Computed values

We ran DFT-PBEsol on FeCoNi2 (Fm-3m) and found that its density of states N(E) averaged over approximately E_F ± 0.2 eV is 1.763 states/eV per atom, its ⟨v_F⟩ is 1.907 10⁵ m/s, its spin polarisation in the vicinity of the Fermi level is -81.89 % and its maximum site-projected spin moment is 2.703 μ_B.